{"formula": "Sn(SO3)2", "sg": "P2_1/c, #14", "xc": "DFT-r2SCAN", "average phonon frequency of the Sn atoms [cm-1]": 199, "average phonon frequency of the S atoms [cm-1]": 496, "average phonon frequency of the O atoms [cm-1]": 460}
{"formula": "double perovskite Ca2GaNbO6", "xc": "DFT-r2SCAN", "maximum phonon frequency [cm-1]": 807, "average phonon frequency [cm-1]": 345, "first-moment Debye temperature [K]": 662, "largest gap in the vibrational density of states (VDOS) [cm-1]": 113, "E_ZPE [meV/atom]": 64.1, "constant-volume specific heat capacity at 298 K [J/(g K)]": 0.576}